Computed values

Crystal & Space group & Theory & D(E) averaged from about 0.2 eV below to about 0.2 eV above E$_{F}$ [states/eV per atom] \\
\hline
hexagonal MoNbS$_{2}$Se$_{2}$ & #187 & DFT (PBE) & 0.456 \\